O vacancy with added NH near the interface of amorphous Al2O3 on amorphous InGaZnO4, 1.5 Å from interface 1 on the amorphous InGaZnO4 side
functional: hybrid DFT (HSE06)
remark: one site in one model; a nearby site is lower; a lower state of another sort isn't counted; a lower structure may be missing; the passivant doesn't stay bonded at the defect; includes a wider rearrangement of the stack; an unsure charge correction; not checked against measurements
energy cost of removing the bound NH as a free radical when εF lies at the valence band maximum (VBM) of amorphous InGaZnO4: 10.08 eV
binding energy EB w.r.t. an isolated NH radical (EF = (EC + EV)/2 in a-InGaZnO4, positive means bound): 4.83 eV

O vacancy with added NH near the interface of amorphous SiO2 on amorphous InGaZnO4, 1.6 Å from interface 1 on the amorphous SiO2 side
functional: HISS
remark: one site in one model; the passivant doesn't stay bonded at the defect; not checked against measurements
NH-radical binding energy (bound if >0), q = +2 before and after binding: 0.56 eV
energy cost of removing the bound NH as a free radical when εF lies at the valence band maximum (VBM) of amorphous InGaZnO4: 0.56 eV

regular Ge-Ge bond with added NH near the interface of nitrided GeO2 on Ge(001), z = 1.1 Å into Ge, with z = 0 at interface 2
functional: HISS
remark: one site in one model; its rebonding leaves an atom further out short of a bond; a lower structure may be missing; a nearby site is lower; a lower state of another sort isn't counted; not checked against measurements
NH-radical binding energy (bound if >0), q = +1 before and after binding: 3.66 eV